DFT results

[HSE06] perovskite-type RbTaO3: formation enthalpy = -2.63 eV per atom
[r²SCAN+rVV10] K2NaPtGe4 [Pmmn]: formation enthalpy = -0.28 eV per atom
[r2SCAN] MoAlSi [#43]: ω_max(Γ) without LO-TO splitting = 446 cm^-1, lowest optical phonon frequency = 148 cm^-1, rms vibrational wavenumber = 282 cm^-1
[r2SCAN] HgIn2O4 [#227]: magnetic moment per atom = 0.00 μB per atom
[HSE06] FeTiS [F-43m]: magnetic moment per atom = 0.00 μB per atom
[r2SCAN] Ca2MgIn3 [#123]: formation enthalpy = -0.44 eV per atom
[r²SCAN+rVV10] RbNa2Ag3As2 [#166]: formation enthalpy = -0.38 eV per atom
[r²SCAN+rVV10] Ca2Ni2CN [#123]: degree of current spin polarization (negative when minority-spin dominated) = 0.0 %, rms electron velocity at the Fermi level = 6.05 10⁵ m/s, smallest unscreened plasma frequency for any polarisation direction = 1.46 eV, resistivity scaling figure of merit ρ0 × λ = 12.2 10⁻¹⁶ Ω m², ρλ figure of merit along the optimum axis = 4.3 10⁻¹⁶ Ω m², highest ρλ among the transport axes = 137.9 10⁻¹⁶ Ω m²
[r2SCAN] MoSi2-type Au2Al: flat-surface solar absorptance = 32 %, plasmonic FOM (−Re ε/Im ε) at 633 nm = 0.36, power reflection coefficient at 633 nm = 66 %, daylight transmittance at a film thickness of 10 nm = 23 %
[r2SCAN] BeWO4 [#216] (remark: without LO-TO splitting): top zone-centre optical mode = 1096 cm^-1
[a learned potential, on a structure that the potential relaxed and DFT didn't] Li2Ca3C4 [#47]: MLIP-relaxed volume (no DFT relaxation) = 17.52 Å3/atom, MLFF formation energy E_form of the MLFF-optimised structure without DFT re-optimisation = 0.010 eV per atom, machine-learned force field energy above the hull of competing phases (MLFF-optimised geometry, not optimised by DFT) = 190 meV per atom
[r2SCAN] Ba2MgGa3 [#191]: formation enthalpy = -0.40 eV per atom